DFT results

Task: estimate the r²SCAN result for an O-for-Cl substitution in cubic cesium sodium bismuth chloride (sublattice concentration 1/18).
Answer: total spin moment per cell 1 Bohr magnetons and largest local magnetic moment (spin contribution) 0.344 Bohr magnetons

Q: What does r²SCAN+SOC give for a Ta2NbRu2Cu(110) slab (space group P4mm, #99) (d_slab = 4.3 Å) (remark: doubtful: it includes the strain energy of another functional's geometry)?
A: The γ_surf is 2.27 J/m2.

Task: estimate the PBEsol result for MnAg3Se4 (space group I-42m, #121).
Answer: lowest q = 0 optical phonon frequency ν_opt (minus sign if imaginary) 18.01 cm^-1

Task: estimate the HISS result for a (101) film of Ta3B2 (thickness ≈ 9 Å).
Answer: work function φ 3.86 eV

Q: What does MS-B86bl give for a Co-for-Ni substitution (12-fold site) in TiNi5Si (space group P4/mmm, #123) (sublattice concentration 1/20)?
A: The DOS within ~0.4 eV of EF is 0.229 states/eV per atom.

Q: What does r²SCAN give for a Mg3PdIn(001) slab (space group C2/m, #12) (d_slab = 8.7 Å)?
A: The work function φ is 4.07 eV.

Task: estimate the HSE06 result for the (101) surface of CuSO4 (copper(II) sulfate) (space group P-42c, #112) (d_slab = 11.8 Å).
Answer: ionization potential (IP) 9.14 eV

Task: estimate the HSE06+D3(BJ) result for a neutral Te vacancy defect (site 3 of 5) in Zr2Pd3Te10 (space group P-1, #2) (simulation box of 30 atoms).
Answer: DOS within ~0.4 eV of EF 0.311 states/eV per atom